Computed values

Crystal & System & Functional & Remark & Result \\
\hline
slab model of the orthorhombic Pca21 Hf$_{0.5}$Zr$_{0.5}$O$_2$ (110) surface (free-standing, 8 cation layers) & polar c axis, layer-by-layer Hf/Zr ordering, 3 adsorbed H$_2$O per face per 37 Å² surface unit cell & r²SCAN on r²SCAN+rVV10 geometries & not checked against measurements; sensitive to the arrangement of H & magnitude of the vacuum-level offset between the two faces 0.01 eV \\
slab model of the orthorhombic Pca21 ZrO$_2$ (010) surface (free-standing, 6 cation layers) & polarization along c, H$_2$O adsorbed on both sides, 2 per side per 27 Å² surface cell & HSE06 on r²SCAN+rVV10 geometries & not checked against measurements; sensitive to the arrangement of H & magnitude of the vacuum-level offset between the two faces 0.00 eV; change in ionization potential relative to the bare film (from the bulk VBM, averaged over both surfaces) -0.41 eV \\
a free-standing (010) film of 6 cation layers cut from polar orthorhombic (Pca21) HfO2 & polar axis c, with 1 HF taken up on each face per 26 Å² cell & r²SCAN+rVV10 & not checked against measurements; sensitive to the arrangement of H & magnitude of the vacuum-level offset between the two faces 0.00 eV; change in ionization potential relative to the bare film (from the bulk VBM, averaged over both surfaces) 0.44 eV \\